compound & space group & theory & result \\
\hline
TaSe & R-3m & r2SCAN+rVV10 & elastic constant C$_{11}$ 159 GPa; elastic constant C$_{12}$ 87.6 GPa; elastic constant C$_{13}$ 20.4 GPa; elastic constant C$_{33}$ 59.9 GPa; elastic constant C$_{44}$ 17.7 GPa; elastic constant C$_{14}$ 8.3 GPa \\
Li$_4$PbO$_4$ (lithium orthoplumbate) & Cmcm & DFT (r2SCAN) & elastic constant C$_{11}$ 147 GPa; elastic constant C$_{12}$ 40.5 GPa; elastic constant C$_{13}$ 53.9 GPa; elastic constant C$_{22}$ 90.3 GPa; elastic constant C$_{23}$ 52.5 GPa; elastic constant C$_{33}$ 155 GPa \\
MgMo6Te6 & C2/m & r2SCAN+rVV10 & elastic constant C$_{46}$ 7.4 GPa \\
ScRhIn$_4$Ga & P4/mmm & DFT (r2SCAN) & elastic constant C$_{11}$ 148 GPa; elastic constant C$_{12}$ 38.0 GPa; elastic constant C$_{13}$ 65.2 GPa; elastic constant C$_{33}$ 133 GPa; elastic constant C$_{44}$ 40.6 GPa; elastic constant C$_{66}$ 26.2 GPa \\
BiMnVO$_5$ & P$\bar{1}$ & r2SCAN+U & elastic constant C$_{45}$ 1.9 GPa; elastic constant C$_{46}$ 6.8 GPa; elastic constant C$_{56}$ 4.0 GPa \\
C$_{14}$H$_{14}$N$_2$NiO$_5$S$_2$ & P$\bar{1}$ & r2SCAN+rVV10 & elastic constant C$_{44}$ 13.0 GPa; elastic constant C$_{55}$ 6.4 GPa; elastic constant C$_{66}$ 8.0 GPa; elastic constant C$_{14}$ 0.8 GPa; elastic constant C$_{15}$ 3.8 GPa; elastic constant C$_{16}$ 3.7 GPa \\
C4H6CdN8S2 & P21/c & r2SCAN+rVV10 & elastic constant C$_{44}$ 15.6 GPa; elastic constant C$_{55}$ 11.6 GPa; elastic constant C$_{66}$ 13.1 GPa; elastic constant C$_{15}$ -4.1 GPa; elastic constant C$_{25}$ 1.9 GPa; elastic constant C$_{35}$ -2.9 GPa \\
LaYRh2Ga2 & P-3m1 & DFT (r2SCAN) & elastic constant C$_{11}$ 153 GPa; elastic constant C$_{12}$ 124 GPa; elastic constant C$_{13}$ 71.7 GPa; elastic constant C$_{33}$ 99.1 GPa; elastic constant C$_{44}$ 17.0 GPa; elastic constant C$_{14}$ 7.3 GPa \\
ScNi$_4$Cu$_2$ & I4/mmm & DFT (r2SCAN) & elastic constant C$_{11}$ 222 GPa; elastic constant C$_{12}$ 163 GPa; elastic constant C$_{13}$ 120 GPa; elastic constant C$_{33}$ 279 GPa; elastic constant C$_{44}$ 52.5 GPa; elastic constant C$_{66}$ 78.6 GPa \\
Sn$_3$O$_4$ (tritin tetroxide) & P2$_1$/c & r2SCAN+rVV10 & elastic constant C$_{44}$ 75.4 GPa; elastic constant C$_{55}$ 28.5 GPa; elastic constant C$_{66}$ 35.2 GPa; elastic constant C$_{15}$ 2.6 GPa; elastic constant C$_{25}$ 10.0 GPa; elastic constant C$_{35}$ -16.1 GPa \\
ZnCoON & P4/nmm & DFT (r2SCAN) & elastic constant C$_{11}$ 227 GPa; elastic constant C$_{12}$ 177 GPa; elastic constant C$_{13}$ 122 GPa; elastic constant C$_{33}$ 166 GPa; elastic constant C$_{44}$ 43.1 GPa; elastic constant C$_{66}$ 88.8 GPa \\
GaAl$_2$N$_3$ & Cc & DFT (r2SCAN) & elastic constant C$_{44}$ 108 GPa; elastic constant C$_{55}$ 108 GPa; elastic constant C$_{66}$ 145 GPa; elastic constant C$_{15}$ 52.8 GPa; elastic constant C$_{25}$ -52.6 GPa; elastic constant C$_{35}$ -0.5 GPa \\
WSb$_2$O$_6$ & P$\bar{1}$ & DFT (r2SCAN) & elastic constant C$_{45}$ 1.0 GPa; elastic constant C$_{46}$ -2.5 GPa; elastic constant C$_{56}$ -2.8 GPa \\
CaLaCu2Si2 & P-3m1 & DFT (r2SCAN) & elastic constant C$_{11}$ 155 GPa; elastic constant C$_{12}$ 57.0 GPa; elastic constant C$_{13}$ 44.3 GPa; elastic constant C$_{33}$ 95.9 GPa; elastic constant C$_{44}$ 47.7 GPa; elastic constant C$_{14}$ -5.8 GPa \\
Cu2MgSi4O12 & P-1 & DFT (r2SCAN) & elastic constant C$_{11}$ 279 GPa; elastic constant C$_{12}$ 60.1 GPa; elastic constant C$_{13}$ 62.0 GPa; elastic constant C$_{22}$ 136 GPa; elastic constant C$_{23}$ 54.7 GPa; elastic constant C$_{33}$ 208 GPa \\
Cu3Co3Te2O16 & P1 & r2SCAN+U & elastic constant C$_{24}$ 8.5 GPa; elastic constant C$_{25}$ 0.6 GPa; elastic constant C$_{26}$ -0.6 GPa; elastic constant C$_{34}$ 6.9 GPa; elastic constant C$_{35}$ -1.4 GPa; elastic constant C$_{36}$ -1.3 GPa \\
Ru$_4$AuGa$_5$ & P4/mmm & DFT (r2SCAN) & elastic constant C$_{11}$ 287 GPa; elastic constant C$_{12}$ 159 GPa; elastic constant C$_{13}$ 139 GPa; elastic constant C$_{33}$ 298 GPa; elastic constant C$_{44}$ 50.5 GPa; elastic constant C$_{66}$ 96.5 GPa \\
CuSb$_2$Xe$_4$F$_{20}$ & I$\bar{4}$ & r2SCAN+rVV10 & elastic constant C$_{11}$ 20.8 GPa; elastic constant C$_{12}$ 13.5 GPa; elastic constant C$_{13}$ 11.3 GPa; elastic constant C$_{33}$ 46.6 GPa; elastic constant C$_{44}$ 7.4 GPa; elastic constant C$_{66}$ 13.6 GPa \\
BaMgCrF7 & P21/c & r2SCAN+U & elastic constant C$_{11}$ 92.4 GPa; elastic constant C$_{12}$ 48.4 GPa; elastic constant C$_{13}$ 42.4 GPa; elastic constant C$_{22}$ 101 GPa; elastic constant C$_{23}$ 38.0 GPa; elastic constant C$_{33}$ 131 GPa \\
La3Y2ScTe6 & C2/m & r2SCAN+rVV10 & elastic constant C$_{44}$ 69.6 GPa; elastic constant C$_{55}$ 19.4 GPa; elastic constant C$_{66}$ 14.8 GPa; elastic constant C$_{15}$ 25.9 GPa; elastic constant C$_{25}$ -15.6 GPa; elastic constant C$_{35}$ -12.1 GPa \\
Ca$_3$Ag$_2$In$_9$ & Immm & DFT (r2SCAN) & elastic constant C$_{11}$ 87.2 GPa; elastic constant C$_{12}$ 52.6 GPa; elastic constant C$_{13}$ 25.4 GPa; elastic constant C$_{22}$ 73.8 GPa; elastic constant C$_{23}$ 29.4 GPa; elastic constant C$_{33}$ 84.4 GPa \\
VOF2 & P1 & r2SCAN+U & elastic constant C$_{45}$ 1.4 GPa; elastic constant C$_{46}$ 0.9 GPa; elastic constant C$_{56}$ -27.3 GPa \\
TiTaCu$_2$Si$_4$ & P4mm & DFT (r2SCAN) & elastic constant C$_{11}$ 294 GPa; elastic constant C$_{12}$ 121 GPa; elastic constant C$_{13}$ 98.7 GPa; elastic constant C$_{33}$ 243 GPa; elastic constant C$_{44}$ 133 GPa; elastic constant C$_{66}$ 146 GPa \\
KNp(SO$_4$)$_2$ & P$\bar{1}$ & DFT (r2SCAN) & elastic constant C$_{24}$ -8.6 GPa; elastic constant C$_{25}$ -2.5 GPa; elastic constant C$_{26}$ 8.1 GPa; elastic constant C$_{34}$ -7.7 GPa; elastic constant C$_{35}$ -8.9 GPa; elastic constant C$_{36}$ -4.0 GPa \\